Calculated properties

the gas-phase abstraction Hf(N(CH3)2)3Cp + OH → Hf(CH3NCH2)(N(CH3)2)2Cp + H2O was studied in ωB97X-D3(BJ), where its Hirshfeld charge on the Hf in the first product equals 0.60 e, its O-H distance (new bond in the second product) equals 0.96 Å, its O-H Mayer bond order (new bond in the second product) equals 1.00 and its Hirshfeld charge on the O in the second product equals -0.33 e.